La₆P₂NSe₃ (#12) by r2SCAN+rVV10 → mean net atomic charge of La from Bader analysis 1.63 e, mean net atomic charge of P from Bader analysis -1.85 e, mean net atomic charge of N from Bader analysis -1.88 e, mean net atomic charge of Se from Bader analysis -1.40 e
C₄₄H₂₆ (#2) by r2SCAN+rVV10 → C11 15.9 GPa, C12 7.7 GPa, C13 11.6 GPa, C22 37.7 GPa, C23 12.3 GPa, C33 15.5 GPa
pentahydroborite (CaB₂O(OH)₆·2H₂O) by r2SCAN+rVV10 → electron effective mass along an axis tilted 16 degrees from [111̄] 0.54 m_e, electron effective mass along an axis tilted 8 degrees from [101] 0.57 m_e, electron effective mass along an axis tilted 22 degrees from [11̄0] 0.60 m_e
AgAu7In2Sb2 (C2/m) by r2SCAN → silver 4d occupation number per atom 9.9, Ag 4d-band center vs. EF (occupied states) -4.57 eV, gold 5d occupation number per atom 9.7, Au 5d-band center vs. EF (occupied states) -4.68 eV, indium 5s occupation number per atom 1.4, In 5s-band center vs. EF (occupied states) -5.45 eV